First-principles data

## Si on Hf's site near the interface of amorphous HfO2 on amorphous InGaZnO4, 2.6 Å into the amorphous HfO2 from interface 1
TASK results
remark: one site in one model; a metastable level in HSE06; the same calculation in HSE06 missed its lab check
E(+1/0) − EV, with EV of amorphous InGaZnO4: 0.81 eV

## O vacancy with added SH near the interface of amorphous SiO2 on amorphous InGaZnO4, within non-crystalline InGaZnO4, 1.3 Å from interface no. 1
TASK results
remark: one site in one model; the glass itself may hold the carrier; the passivant doesn't stay bonded at the defect; includes a wider rearrangement of the stack; an unsure charge correction; the same calculation in HSE06 missed its lab check
E(+5/+1) − EV, with EV of amorphous InGaZnO4: 0.81 eV

## an O vacancy with added N near the interface of amorphous Al2O3 on amorphous InGaZnO4, 0.6 Å into the amorphous Al2O3 from interface 1
HISS results
remark: one site in one model; the passivant doesn't stay bonded at the defect; includes a wider rearrangement of the stack; an unsure charge correction; its depth differs with its charge; the same calculation in HSE06 missed its lab check
E(+5/-1) − EV, with EV of amorphous InGaZnO4: 2.47 eV